Task: estimate the HSE06 result for an added C atom (bonded to 1 O at 1.15 Å and 1 C at 1.29 Å with an angle of 175°; 1.6 Å into the amorphous SiO2 from the interface) at interstitial C (charge +2; 1.6 Å into the amorphous SiO2 from the interface) in a stack of SiO2 on a 4H-SiC(1-100) substrate (remark: one small model of the interface; includes a wider rearrangement of the stack; atoms move off their sites).
Answer: q_IAO(C) in the ground state 0.48 e